Calculated properties

orthorhombic PbBrCl (001) surface [Pnma] | r²SCAN | ionization energy: 6.9 eV